Simulation summary

amorphous In-Ga-Zn-O (In:Ga:Zn = 3:1:1), In atom (neighbours O at 2.12, 2.15, 2.15, 2.17 and 2.34 Å; nearest metal In at 3.13 Å; 2.12 Å from the defect) with the most spin in its sphere at an O vacancy (charge +1; the missing O was bonded to 3 In and 1 Zn; nearest metals In at 2.1 Å, In at 2.3 Å, Zn at 2.6 Å, In at 2.7 Å and Zn at 2.9 Å) / r²SCAN (remark: a learned potential made the glass; it may ionize in a larger cell; this form is never the stable one in HSE06) / integrated s spin density within the atom's PAW sphere 0.045 electrons / p-projected spin density integrated over the atomic PAW sphere 0.024 electrons / d contribution to the atomic spin moment inside the PAW sphere 0.006 electrons
amorphous InGaZnO4 (cooled at 270 K/ps), O atom (neighbours Ga at 1.86 Å (which has 4 O), In at 2.13 Å (4 O), In at 2.14 Å (5 O); 2.62 Å from the defect) at an O vacancy (charge +1; the missing O was bonded to 2 In, 1 Ga and 1 Zn; nearest metals Ga at 1.9 Å, Zn at 2.0 Å, In at 2.2 Å, In at 2.3 Å and In at 3.7 Å) / HSE06 on r²SCAN geometries (remark: a learned potential made the glass; it may ionize in a larger cell; this form is never the stable one in HSE06) / integrated s spin density within the atom's PAW sphere 0.016 electrons / p-projected spin density integrated over the atomic PAW sphere 0.022 electrons
amorphous In-Ga-Zn oxide (In:Ga:Zn = 1:4:1), H atom (neighbours Ga at 2.20 Å (which has 3 O); nearest O at 2.68 and 2.76 Å; H at 0.771 Å) at an O vacancy holding two H (charge +1; as H2; the missing O was bonded to 3 Ga; nearest metals Ga at 1.9 Å, Ga at 2.4 Å, Ga at 2.8 Å, Ga at 3.0 Å and Ga at 3.2 Å) / LAK on r²SCAN geometries (remark: a learned potential made the glass; this form is never the stable one in HSE06) / integrated s spin density within the atom's PAW sphere -0.013 electrons
amorphous In-Ga-Zn oxide (In:Ga:Zn = 2:1:3), O atom (neighbours Ga at 1.86 Å (which has 3 O), Ga at 1.88 Å (4 O), In at 2.13 Å (5 O), In at 2.49 Å (5 O); 3.24 Å from the defect) at an O vacancy holding one H (charge 0; as H on metal; the missing O was bonded to 1 In and 3 Zn; nearest metals Zn at 1.9 Å, Zn at 2.2 Å, In at 2.2 Å, Zn at 2.4 Å and Zn at 3.2 Å) / LAK on r²SCAN geometries (remark: a learned potential made the glass; it may ionize in a larger cell; this form is never the stable one in HSE06) / integrated s spin density within the atom's PAW sphere 0.008 electrons / p-projected spin density integrated over the atomic PAW sphere 0.046 electrons
amorphous In-Ga-Zn-O (In:Ga:Zn = 1:3:2), O atom (neighbours Ga at 1.86 Å (which has 3 O), Ga at 1.92 Å (4 O), In at 2.19 Å (5 O); H at 2.24 Å; 1.88 Å from the defect) at an O vacancy holding one H (charge 0; as H on metal; the missing O was bonded to 3 Ga; nearest metals Ga at 1.9 Å, Ga at 1.9 Å, Ga at 2.5 Å, Ga at 3.3 Å and Ga at 3.3 Å) / r²SCAN (remark: a learned potential made the glass; this form is never the stable one in HSE06) / integrated s spin density within the atom's PAW sphere 0.008 electrons / p-projected spin density integrated over the atomic PAW sphere 0.057 electrons
amorphous In-Ga-Zn-O (In:Ga:Zn = 1:1:2), O atom (neighbours Ga at 1.91 Å (which has 4 O), Zn at 2.00 Å (4 O), In at 2.20 Å (6 O), In at 2.30 Å (4 O); 3.32 Å from the defect) at an O vacancy holding one H (charge 0; as H on metal; the missing O was bonded to 2 In and 2 Zn; nearest metals In at 1.9 Å, Zn at 2.0 Å, Zn at 2.2 Å, In at 2.7 Å and Zn at 3.5 Å) / r²SCAN (remark: a learned potential made the glass; this form is never the stable one in HSE06) / integrated s spin density within the atom's PAW sphere 0.005 electrons / p-projected spin density integrated over the atomic PAW sphere 0.039 electrons
amorphous In-Ga-Zn-O (In:Ga:Zn = 4:1:1), In atom (neighbours O at 2.14, 2.14, 2.16, 2.22 and 2.25 Å; nearest metal In at 3.16 Å; 7.15 Å from the defect) at an O vacancy holding one H (charge 0; as H on metal; the missing O was bonded to 3 In and 1 Zn; nearest metals Zn at 1.6 Å, In at 2.1 Å, In at 2.2 Å, In at 3.6 Å and In at 3.6 Å) / r²SCAN (remark: a learned potential made the glass; this form is never the stable one in HSE06) / integrated s spin density within the atom's PAW sphere 0.002 electrons / p-projected spin density integrated over the atomic PAW sphere 0.001 electrons / d contribution to the atomic spin moment inside the PAW sphere 0.000 electrons
amorphous In-Ga-Zn-O (In:Ga:Zn = 2:1:1), O atom (neighbours Zn at 1.89 Å (which has 3 O), Zn at 2.01 Å (4 O), In at 2.11 Å (5 O), In at 2.27 Å (6 O); 2.7 Å from the defect) at an O vacancy (charge +1; the missing O was bonded to 2 In and 2 Zn; nearest metals Zn at 2.2 Å, In at 2.2 Å, In at 2.3 Å, Zn at 2.5 Å and Zn at 3.5 Å) / HSE06 on r²SCAN geometries (remark: a learned potential made the glass; it may ionize in a larger cell; this form is never the stable one in HSE06) / integrated s spin density within the atom's PAW sphere 0.007 electrons / p-projected spin density integrated over the atomic PAW sphere 0.031 electrons
amorphous In-Ga-Zn-O (In:Ga:Zn = 2:3:1), H atom (neighbours Ga at 1.84 Å (which has 4 O), In at 2.03 Å (4 O); nearest O at 2.48 and 2.62 Å) at an O vacancy holding one H (charge 0; as H on metal; the missing O was bonded to 1 In and 2 Ga; nearest metals In at 1.8 Å, Ga at 1.9 Å, Ga at 2.4 Å, Zn at 2.8 Å and In at 3.0 Å) / r²SCAN (remark: a learned potential made the glass; this form is never the stable one in HSE06) / integrated s spin density within the atom's PAW sphere 0.075 electrons
amorphous oxide of Ga and Zn in the atomic ratio 1:1, O atom (neighbours Ga at 1.90 Å (which has 4 O), Ga at 1.96 Å (4 O), Zn at 1.99 Å (3 O), Zn at 2.19 Å (4 O); 2.9 Å from the defect) at an O vacancy holding one H (charge 0; as H on metal; the missing O was bonded to 1 Ga and 2 Zn; nearest metals Ga at 1.6 Å, Zn at 1.7 Å, Zn at 2.3 Å, Ga at 3.2 Å and Ga at 3.4 Å) / HSE06 on r²SCAN geometries (remark: a learned potential made the glass; this form is never the stable one in HSE06) / integrated s spin density within the atom's PAW sphere 0.004 electrons / p-projected spin density integrated over the atomic PAW sphere 0.040 electrons
amorphous In-Ga-Zn-O (In:Ga:Zn = 3:2:1), O atom (neighbours Ga at 1.82 Å (which has 3 O), In at 2.12 Å (5 O), In at 2.24 Å (6 O); 2.9 Å from the defect) at an O vacancy (charge +1; the missing O was bonded to 1 In and 2 Ga; nearest metals Ga at 1.8 Å, Ga at 2.1 Å, In at 2.6 Å, Ga at 3.3 Å and Zn at 3.6 Å) / HSE06 on r²SCAN geometries (remark: a learned potential made the glass; it may ionize in a larger cell; this form is never the stable one in HSE06) / integrated s spin density within the atom's PAW sphere 0.007 electrons / p-projected spin density integrated over the atomic PAW sphere 0.056 electrons
amorphous oxide of In and Zn in the atomic ratio 1:1, Zn atom (neighbours O at 1.89, 2.00, 2.05 and 2.06 Å; nearest metal In at 2.77 Å; 2.06 Å from the defect) at an O vacancy (charge +1; the missing O was bonded to 2 In and 1 Zn; nearest metals In at 2.0 Å, Zn at 2.1 Å, In at 2.3 Å, In at 3.1 Å and Zn at 3.8 Å) / LAK on r²SCAN geometries (remark: a learned potential made the glass; it may ionize in a larger cell; this form is never the stable one in HSE06) / integrated s spin density within the atom's PAW sphere -0.001 electrons / p-projected spin density integrated over the atomic PAW sphere 0.001 electrons / d contribution to the atomic spin moment inside the PAW sphere 0.009 electrons
amorphous In-Zn oxide (In:Zn = 1:5), Zn atom (neighbours O at 1.97, 1.98 and 1.98 Å; nearest metal Zn at 2.79 Å; 1.88 Å from the defect) at an O vacancy (charge +1; the missing O was bonded to 4 Zn; nearest metals Zn at 1.9 Å, Zn at 1.9 Å, Zn at 2.0 Å, Zn at 2.1 Å and Zn at 3.5 Å) / LAK on r²SCAN geometries (remark: a learned potential made the glass; it may ionize in a larger cell; this form is never the stable one in HSE06) / integrated s spin density within the atom's PAW sphere 0.038 electrons / p-projected spin density integrated over the atomic PAW sphere 0.035 electrons / d contribution to the atomic spin moment inside the PAW sphere 0.006 electrons
amorphous In-Ga-Zn-O (In:Ga:Zn = 1:2:1), Ga atom (neighbours O at 1.82, 1.83 and 1.90 Å; H at 2.20 Å; nearest metal Zn at 2.74 Å; 1.72 Å from the defect) with the most spin in its sphere at an O vacancy holding one H (charge 0; as H on metal; the missing O was bonded to 1 In, 2 Ga and 1 Zn; nearest metals Ga at 1.7 Å, In at 1.8 Å, Ga at 2.1 Å, Zn at 2.6 Å and Zn at 3.6 Å) / HSE06 on r²SCAN geometries (remark: a learned potential made the glass; this form is never the stable one in HSE06) / integrated s spin density within the atom's PAW sphere 0.070 electrons / p-projected spin density integrated over the atomic PAW sphere 0.097 electrons / d contribution to the atomic spin moment inside the PAW sphere 0.014 electrons
amorphous oxide of Ga and Zn in the atomic ratio 2:1, Zn atom (neighbours O at 1.98, 1.98, 2.06 and 2.15 Å; nearest metal Ga at 2.82 Å; 2.01 Å from the defect) at an O vacancy (charge +1; the missing O was bonded to 2 Ga and 1 Zn; nearest metals Ga at 1.6 Å, Zn at 2.0 Å, Ga at 2.5 Å, Zn at 2.9 Å and Ga at 3.1 Å) / HSE06 on r²SCAN geometries (remark: a learned potential made the glass; this form is never the stable one in HSE06) / integrated s spin density within the atom's PAW sphere 0.010 electrons / p-projected spin density integrated over the atomic PAW sphere 0.010 electrons / d contribution to the atomic spin moment inside the PAW sphere 0.010 electrons
am-Ga$_2$O$_3$, Ga atom (neighbours O at 1.85, 1.90 and 1.93 Å; H at 1.76 Å; nearest metal Ga at 2.89 Å; 1.75 Å from the defect) at an O vacancy holding one H (charge 0; as H on metal; the missing O was bonded to 3 Ga; nearest metals Ga at 1.7 Å, Ga at 1.8 Å, Ga at 2.1 Å, Ga at 3.4 Å and Ga at 3.4 Å) / LAK on r²SCAN geometries (remark: a learned potential made the glass; this form is never the stable one in HSE06) / integrated s spin density within the atom's PAW sphere 0.022 electrons / p-projected spin density integrated over the atomic PAW sphere 0.025 electrons / d contribution to the atomic spin moment inside the PAW sphere 0.012 electrons